First-principles data

Q: What does r²SCAN+rVV10 give for C6H8Cl2N4S2 in P21/c, #14?
A: The Bader partial charge averaged over C sites is 0.45 e, the Bader partial charge averaged over H sites is 0.41 e, the Bader partial charge averaged over N sites is -1.33 e, the Bader partial charge averaged over S sites is 0.42 e and the Bader partial charge averaged over Cl sites is -0.76 e.

Q: What does r²SCAN+U give for In2CrWO8 in Cmmm?
A: The hole effective mass along a is 2.2 mₑ, the hole effective mass along the c axis is 2.5 mₑ and the mh* (∥ b) is 3.4 mₑ.

Task: estimate the r²SCAN+rVV10 result for Sr5Se7 in P-1, #2.
Answer: shear modulus 16.8 GPa, E-modulus 43.8 GPa, Poisson ratio (ν) 0.31, theoretical density 4.37 g cm⁻³, B 36.4 GPa and universal anisotropy index A^U 0.67

Q: What does r²SCAN give for PaRh2Pt in P4/mmm, #123?
A: The mean Bader atomic volume of protactinium is 16.9 Å3, the mean Bader atomic volume of rhodium is 15.9 Å3 and the mean Bader atomic volume of platinum is 18.4 Å3.

Task: estimate the r²SCAN result for Pt6InAs in P4/mmm, #123.
Answer: DOS at EF 0.61 per eV per atom

Q: What does r²SCAN give for Fe3GeC in C2/c, #15?
A: The number of 2p electrons per carbon atom in filled states is 3.6 and the occupied C 2p band center relative to the Fermi level is -5.52 eV.

Q: What does r²SCAN give for Pd3Sb in Pmmn, #59?
A: The DOS at EF is 0.51 per eV per atom.

Q: What does HSE give for KNpN2 in C2/m, #12?
A: The calculated band-gap energy is 2.84 eV.

Q: What does r²SCAN+U+rVV10 give for TlAgMnCl5 in P-1, #2?
A: The E above hull is 49 meV/atom, the theoretical density is 4.61 g cm⁻³ and the E_form (SOC) is -1.067 eV/atom.

Q: What does r²SCAN give for HfZr4C5 in I4/mmm, #139?
A: The interband ε2 at 0.5 eV is 30, the interband ε2 at 0.75 eV is 32, the interband ε2 at 1 eV is 25, the interband ε2 at 1.25 eV is 20, the interband ε2 at 1.5 eV is 18 and the interband ε2 at 2 eV is 15.

Task: estimate the r²SCAN result for In3Sn4 in I4/mmm, #139.
Answer: DOS at the Fermi level (SOC included) 0.48 per eV per atom

Q: What does r²SCAN give for FeRhPd in I4mm?
A: The interband ε2 at 3 eV is 14 and the interband ε2 at 5 eV is 5.6.